Computed values

Compound & Space group & Case & Functional & Remark & Result \\
\hline
Tl4CdHgSi2Se8 & P-42m & - & PBEsol & - & energy of formation -0.42 eV per atom \\
Al$_3$Sc$_5$ & P4/mmm, no. 123 & - & r2SCAN & - & theoretical band gap 0.00 eV \\
Al$_6$Ga$_2$Mn & P$\bar{6}$2m, no. 189 & uniaxially strained by +2% along [0001] & PBEsol & doubtful & density of states within about 0.2 eV of the Fermi level 0.367 states/eV per atom \\
Cu$_5$Cr & P4/mmm, no. 123 & - & MACE-MPA-0 (machine-learned potential) & not the ground state & lowest optical phonon at the zone centre (negative if imaginary) 78.50 cm⁻¹ \\
K2TlPO4 & Imm2 & +0.75% biaxial strain in the (001) plane & r2SCAN+D3(BJ) & doubtful & mean electron mass 0.98 electron masses \\
PtIrRaO$_6$ & P312, no. 149 & - & GAM & doubtful & volume 16.4 Å³ per atom \\
Sr4Ni3P & Pmm2 & - & r2SCAN+rVV10 & - & theoretical band gap 0.00 eV \\
CdPb$_6$Se$_7$ & I4/mmm, no. 139 & - & evGW0@r2SCAN & - & theoretical smallest direct gap 0.960 eV \\
AuCdF$_5$ & P$\bar{1}$, no. 2 & -2.25% biaxial (001) strain at constant perpendicular cell length & r2SCAN & doubtful & mean electron mass 5.41 electron masses \\
Cu3Au-type InNi$_3$ & - & +4.5% shear deformation between [001] and [110] & PBEsol & - & density of states within about 0.2 eV of the Fermi level 1.042 states/eV per atom; mean Fermi velocity 2.295 10⁵ m/s; spin polarisation near the Fermi level -45.26 %; largest spin moment on one atom 0.246 μB; energy relative to the unstrained cell 8.467 meV/atom; shear stress 4.824 GPa \\
SrTeO$_3$ (strontium tellurite) & P2$_1$/c, no. 14 & - & r2SCAN & - & theoretical smallest direct gap 4.242 eV \\
Ga$_4$AuAg$_2$Sr & I4/mmm, no. 139 & - & PET-OMat-S (machine-learned potential) & - & volume 21.8 Å³ per atom \\
BI$_3$ (boron triiodide) & P6$_3$/m, no. 176 & P = 6 GPa & r2SCAN+D3(BJ) & - & hole mass (harmonic mean over directions) 0.582 m_e \\
CaCrMnP2 & I-4m2 & - & r2SCAN & doubtful: it relaxed to a cell whose proportions differ from the given one's by over 8% & energy of formation -0.77 eV per atom \\
MnBa$_3$Sb$_2$O$_6$ & P$\bar{3}$m1, no. 164 & P = 3 GPa & r2SCAN & - & lattice constant a 5.796 Å; lattice constant c 6.924 Å; density 6.647 g/cm³; mean distance to the nearest neighbour 2.223 Å; shortest distance from O to its first shell of neighbours 2.026 Å; longest distance from O to its first shell of neighbours 2.130 Å \\
La$_2$SrSe$_2$F$_4$ & I4/mmm, no. 139 & - & HSE06 & - & theoretical smallest direct gap 2.193 eV \\